Computed values

Sr2Pd6AuGe in C2/m, No. 12 by DFT (r2SCAN) → quadrupole coupling size (Au) 438 MHz, highest NQR line (Au) 221 MHz